Computed values

Be2K4Cs2O5 (C2/m) / DFT-r2SCAN / nearest-neighbour bond length d(Be–O) 1.57 Å / nearest-neighbour bond length d(K–O) 2.60 Å / nearest-neighbour bond length d(Cs–O) 2.98 Å